Calculated properties

compound  space group  case  functional  remark  result
Fe4Co3Pd  I4/mmm  Ni_Co defect (next to 4 Co and 8 Fe), sublattice concentration 1/12  HSE12s  -  average DOS within approximately ±0.4 eV of the Fermi level 0.285 states/eV per atom; spin polarization near the Fermi level -28.83 %; net spin magnetic moment per cell 75.58 Bohr magnetons; max. atomic spin moment m_s 3.550 Bohr magnetons
Hf4TaSb4  I4/m  -  r2SCAN  -  average DOS within approximately ±0.4 eV of the Fermi level 0.712 states/eV per atom; mixing energy relative to Hf5Sb4 and Ta5Sb4 in the I4/m structure -42.79 meV/atom
rock-salt gallium telluride  -  P_Te defect, sublattice concentration 1/16  PBEsol  -  average DOS within approximately ±0.4 eV of the Fermi level 0.362 states/eV per atom
Cu3AsS4  Pmn2_1  Co_As defect, sublattice concentration 1/4  PBEsol  -  average DOS within approximately ±0.4 eV of the Fermi level 0.338 states/eV per atom
Hf2ZrTaFe8  P3m1  -  r2SCAN  -  average DOS within approximately ±0.4 eV of the Fermi level 0.595 states/eV per atom; spin polarization near the Fermi level 8.94 %; max. atomic spin moment m_s 2.596 Bohr magnetons
WPt2  Immm  Ca substituting for Pt, 25% Ca  MS-PBEl  -  average DOS within approximately ±0.4 eV of the Fermi level 0.723 states/eV per atom
Pd3Ag2Al  C2/m  Tl substituting for Al, 1 in 6  HSE06  -  average DOS within approximately ±0.4 eV of the Fermi level 0.220 states/eV per atom
CaHf4S8  R-3m  V_Hf^× defect (site 1 of 2), cell size N_atoms = 26  r2SCAN+SOC  doubtful  average DOS within approximately ±0.4 eV of the Fermi level 0.324 states/eV per atom
AlB2-type tantalum diboride  -  -  MN12-SX  -  average DOS within approximately ±0.4 eV of the Fermi level 0.279 states/eV per atom
Pd8AgZn2  Immm  -  LDA  -  average DOS within approximately ±0.4 eV of the Fermi level 0.943 states/eV per atom
Ag7AuGe2Sb  Cm  -  LDA  -  average DOS within approximately ±0.4 eV of the Fermi level 0.331 states/eV per atom
Pt3NiAl4  P4/mmm  V_Pt^× defect (14-fold site), cell size N_atoms = 32  r2SCAN-L  -  average DOS within approximately ±0.4 eV of the Fermi level 0.358 states/eV per atom
Ga8As5N3  I4/mmm  -  LDA  -  average DOS within approximately ±0.4 eV of the Fermi level 0.406 states/eV per atom
InB4Sb5  Cm  -  HSE06  -  average DOS within approximately ±0.4 eV of the Fermi level 0.052 states/eV per atom
NbTi2Si2C5  P3m1  V_C^× defect (next to 3 Nb and 1 Si), cell size N_atoms = 30  HSE06  -  average DOS within approximately ±0.4 eV of the Fermi level 0.271 states/eV per atom
YbNi2B2C (ytterbium nickel borocarbide)  I4/mmm  Ge_C defect, sublattice concentration 1/5  PBEsol  -  average DOS within approximately ±0.4 eV of the Fermi level 1.552 states/eV per atom